DFT results

We ran r²SCAN on AcAg(SeO4)2 [P-1, No. 2] and found that its V/N is 14.6 Å3/atom. When K3Ba2UTe6 [C2/m, No. 12] is calculated with r2SCAN+rVV10, the V/N is 40.2 Å3/atom. We ran r²SCAN on NiRhIr2 [I-4m2] and found that its V/N is 13.3 Å3/atom. When Li2CuAl2 [R-3m] is calculated with r²SCAN, the V/N is 13.7 Å3/atom. When BaAg4 [Fmmm] is calculated with r²SCAN, the V/N is 25.0 Å3/atom. When Sr2LaIr [Amm2] is calculated with r2SCAN+rVV10, the V/N is 37.3 Å3/atom. When IrZnIn4 [I4/mcm] is calculated with r²SCAN, the V/N is 20.8 Å3/atom. When Ac3WO6Cl3 [P63/m, No. 176] is calculated with r²SCAN, the V/N is 17.5 Å3/atom. When Sc3AgGa2 [P4/mmm, No. 123] is calculated with r²SCAN, the V/N is 19.1 Å3/atom. We ran r²SCAN on Zr2CuAl3 [P63/mmc, No. 194] and found that its V/N is 16.9 Å3/atom. When TiNi5Al2 [I4/mmm, No. 139] is calculated with r²SCAN, the V/N is 11.6 Å3/atom. When Pb2U3S8 [C2/m, No. 12] is calculated with r2SCAN+rVV10, the V/N is 28.5 Å3/atom.